Q: What does GGA-PBE give for GaAs (-4.5% biaxial strain in the (111) plane, other dimensions held)?
A: The mean electron effective mass is 0.04 electron masses.
Experiment gives unstrained GaAs (cubic, F-43m) an electron mass of 0.067 m_e (300 K).

Task: estimate the GGA-PBEsol result for cubic BAs [F-43m] (+3% biaxial strain in the (001) plane, other dimensions held).
Answer: mean electron effective mass 0.30 electron masses

Task: estimate the AM05 result for CaSnN2 [R-3m] (remark: doubtful: the gap is so narrow that the bands may be inverted).
Answer: mean electron effective mass 0.22 electron masses

Q: What does GGA-PBE give for wurtzite AlN [P63mc] (at 1.5 GPa)?
A: The mean electron effective mass is 0.30 electron masses.

Task: estimate the GFN1-xTB (tight binding) result for 3C-SiC (-3% uniaxial strain along [001]) (remark: doubtful: the result may have an error that comes from the set-up or the analysis).
Answer: mean electron effective mass 0.44 electron masses
Measurements on unstrained SiC (zincblende, F-43m) find an electron mass of 0.31 m_e.

Q: What does r²SCAN give for tetragonal Ga₂AlAs₃ [No. 119] (+0.75% uniaxial strain along [100])?
A: The mean electron effective mass is 0.08 electron masses.

Q: What does PW91 give for α-GeTe (+2% biaxial strain in the (0001) plane, other dimensions held)?
A: The mean electron effective mass is 0.31 electron masses.

Q: What does GGA-PBEsol give for trigonal TiSiC₂ [No. 156] (remark: doubtful)?
A: The mean electron effective mass is 0.26 electron masses.

Q: What does mBJ give for cristobalite-type BPO₄ [No. 82] (at 1.5 GPa)?
A: The mean electron effective mass is 0.67 electron masses.

Q: What does GGA-PBEsol give for trigonal In₂AlN₃ [No. 164] (-2.4% uniaxial strain along [0001])?
A: The mean electron effective mass is 0.15 electron masses.

Task: estimate the GLLB-SC result for ZnO (at 2 GPa).
Answer: mean electron effective mass 0.24 electron masses
As measured, ZnO (wurtzite, P63mc) at ambient pressure has an electron mass of 0.27 m_e.

Task: estimate the PBE+D4 result for cubic Au₂S [No. 224] (at 1 GPa).
Answer: mean electron effective mass 0.19 electron masses

Q: What does LDA give for cubic ZrPtGe [No. 216]?
A: The mean electron effective mass is 1.10 electron masses.

Q: What does LDA give for YScIn2N4 [P4mm]?
A: The mean electron effective mass is 0.27 electron masses.

Q: What does GGA-PBEsol give for trigonal Al₃PAs₂ [No. 156] (-2% biaxial strain in the (10-10) plane)?
A: The mean electron effective mass is 0.32 electron masses.

Task: estimate the LDA result for RbAg3Br4 [Pm-3m] (remark: doubtful: the gap is so narrow that the bands may be inverted).
Answer: mean electron effective mass 0.19 electron masses

Q: What does GGA-PBEsol give for GaAlP2 [P-4m2] (remark: doubtful)?
A: The mean electron effective mass is 0.41 electron masses.

Q: What does GGA-PBEsol give for tetragonal CsKH₂ [No. 123]?
A: The mean electron effective mass is 0.51 electron masses.

Task: estimate the GGA-PBEsol result for rocksalt CsF (at 2 GPa).
Answer: mean electron effective mass 0.57 electron masses

Task: estimate the GGA-PBEsol result for ZnSe (on the lattice of ZnS).
Answer: mean electron effective mass 0.12 electron masses
Measurements on unstrained ZnSe (phase not stated) find an electron mass of 0.17 m_e (300 K, zincblende and wurtzite not distinguished).

Q: What does GGA-PBEsol give for CuAu-ordered GaAlAs2 [P-4m2] (remark: doubtful)?
A: The mean electron effective mass is 0.08 electron masses.

Task: estimate the LDA result for antifluorite Rb₂Se (-2.25% biaxial strain in the (001) plane, other dimensions held).
Answer: mean electron effective mass 0.30 electron masses

Q: What does GGA-PBEsol give for trigonal ZnSiN₂ [No. 156] (+1% biaxial strain in the (10-10) plane)?
A: The mean electron effective mass is 0.23 electron masses.

Task: estimate the LAK result for tetragonal Sn₂GeSi [No. 115].
Answer: mean electron effective mass 0.12 electron masses